With DFT (LDA), we obtain for the Rh-Ir compound RhIr3 (space group Fmmm) a near-Fermi-level density of states (DOS, window half-width ≈ 0.4 eV) of 1.045 states/eV per atom.
With DFT (PBEsol), we obtain for Zn incorporated on the Au sublattice (site 1 of 3) in Mg-Y-Au compound Mg4YAu5 (space group P4/mmm) (1 in every 20 substituted) a near-Fermi-level density of states (DOS, window half-width ≈ 0.4 eV) of 0.380 states/eV per atom.
With hybrid DFT (HSE06), we obtain for a neutral Li interstitial in Sr3FeN3 (space group P63/m) (28-atom cell) a near-Fermi-level density of states (DOS, window half-width ≈ 0.4 eV) of 0.124 states/eV per atom, a net spin magnetic moment per cell of 0.008 Bohr magnetons and a largest local magnetic moment (spin contribution) of 2.586 Bohr magnetons.
With hybrid DFT (HSE06), we obtain for strontium lanthanum titanium oxide (SrLa3Ti4O12) (space group Pmm2) a near-Fermi-level density of states (DOS, window half-width ≈ 0.4 eV) of 0.295 states/eV per atom.